Calculated properties

Compound  Space group  Functional  ΔE_f [eV atom⁻¹]  measured
ordered Hf₀.₅Ti₀.₅Si  Amm2, no. 38  LDA  -0.85  -
F₅O₆Rb₂V₃  Amm2, no. 38  r2SCAN  -2.77  -
Bi₂HgTe₄  R3̄m, no. 166  optB88-vdW  -0.15  -
InTiTaO6  Pc  HSE06  -2.68  -
K2ZrGeSe4  I-42m  r2SCAN  -1.17  -
Hg₃K₅  P6₃/mcm, no. 193  r2SCAN+rVV10  -0.14  -
CaN₂Zr  R3̄m, no. 166  r2SCAN  -1.77  -
silicon dibromide (SiBr₂)  Pnma, no. 62  optB86b-vdW  -0.61  -
Cd₂Sr₂Zn  Immm, no. 71  r2SCAN  -0.27  -
MgNi3C  Pm-3m  r2SCAN  -0.11  -
BiPbSe₄Y  P2/m, no. 10  r2SCAN  -1.09  -
H₄Se₈Ti₃  P1̄, no. 2  r2SCAN+D4  -0.75  -
Cu₂Ga₂Sr  I4/mmm, no. 139  r2SCAN  -0.27  -
AtBiGe  R3̄m, no. 166  rev-vdW-DF2  0.00  -
F₃Sn  Fm3̄m, no. 225  r2SCAN  -2.57  -
AlLaMoO₆  P312, no. 149  r2SCAN  -2.94  -
zirconium silicon telluride (ZrSiTe)  P4/nmm, no. 129  r2SCAN  -0.90  -
fluorite-type thulium dihydride  -  r2SCAN  -0.80  formation enthalpy -53.8 kcal/mol (from dissociation pressures)
Cl₆MgSe  R3̄, no. 148  r2SCAN+rVV10  -1.04  -
CaSiZn  P6₃/mmc, no. 194  r2SCAN  -0.53  -
K2HgSnSe4  I-42m  r2SCAN+rVV10  -0.88  -
B₂C₂Sm  P4/mbm, no. 127  r2SCAN  -0.52  -
PbCl2  P-3m1  r2SCAN+rVV10  -1.37  PbCl2 (C23, Pnma): formation enthalpy -359.4 kJ/mol (298.15 K)
Br₆InSb  C2, no. 5  optB86b-vdW  -0.70  -